Calculated properties

Within HSE06 ΔSCF on r²SCAN+rVV10 geometries, an O atom (bonded to 2 H, and to Zr of the surface; donating an H bond to O) of intact adsorbed H2O on clean (-111)-oriented monoclinic ZrO2 surface (adsorbate coverage of 0.75 per nm²) (remark: its lab check passed, but had no case like this; at best metastable, as a reacted form is lower) is found to have a core-level O 1s binding energy (from the vacuum level of the adsorbate-free surface, calibrated to one measured line) of 538.21 eV and a core-level O 1s binding-energy shift (relative to the substrate's own line) of 3.03 eV.